According to r2SCAN, ordered Ga0.5Al0.5Sb (R3m, rhombohedral) has an effective mass of electrons of 0.07 m0. At the r2SCAN level, Y2AgS (Cmcm, orthorhombic) shows a thermal-conductivity-weighted median phonon mean free path at room temperature from r2SCAN BTE calculations of 16.9 nm and a four-phonon scattering fraction for heat-carrying modes at room temperature from the Boltzmann transport equation with r2SCAN of 10.0 %. At the an optimally tuned hybrid (PBE-based, with a spin-orbit correction) level, MgCdSi2As4 (I-4) shows an excess of the minimum direct energy gap over Eg as predicted by the optimally tuned hybrid of 0.02 eV. At the r2SCAN level, the (10-11) surface of SrPtSi (P-6m2) shows a surface energy γ of 0.85 J/m². At the HSE06 level, NaVO2(SeO4)·H2O (P2_1/c, monoclinic) shows a calculated direct gap Eg^dir of 4.67 eV, a crystallographic density Dx of 2.98 g/cm^3 and a decomposition energy ΔEd (compound minus competing phases) of 41 meV/atom. At the r2SCAN level, a (001) slab of CsPrTa2O7 (P4/mmm, tetragonal) (remark: may be polar) shows a surface energy γ of 1.37 J/m². At the Meep, on r2SCAN level, Sc3PtSi3 (Pnma, orthorhombic) shows a WGP ER (λ = 248 nm) of 33.3 dB and a transmittance of the wire-grid polariser at a wavelength of 248 nm of 45 %. According to TASK, MgSnO3 (R3c) has a calculated Eg,dir^TASK − Eg,fund^TASK of 0.13 eV. At the r2SCAN level, a (103) slab of YFe5B2 (Immm, orthorhombic) shows a work function φ of 4.29 eV. According to Boltzmann equation in PET-MAD, on a structure that the potential relaxed and DFT didn't, Sr7Pb3N2 (Pmna, orthorhombic) (temperature: 300) has an average phonon linewidth as a percentage of frequency at room temperature from a BTE calculation with a machine learning potential (MLP) of 2.64 %, a fraction of the scattering of heat-carrying phonons arising from four-phonon (4ph) processes at room temperature in a Boltzmann transport calculation with a machine learning interatomic potential (MLIP) of 10.9 % and a thermal-conductivity-weighted median phonon mean free path at room temperature from the BTE with a machine-learning interatomic potential of 10.6 nm. According to r2SCAN, a (103) slab of NdZnAsO (P4/nmm, tetragonal) (remark: may be polar) has a surface energy γ of 0.94 J/m². According to AMSET (on r2SCAN's bands), Mg2CdO3 (I4/mmm, tetragonal) (wavelength: 470, thickness: 500, diameter: 20, bias: 1.2, gap: HSE06, bands: semilocal) has an electron mobility (μe) in the PD of 144.8 cm² V⁻¹ s⁻¹ and a μh (photodiode) of 38.4 cm² V⁻¹ s⁻¹.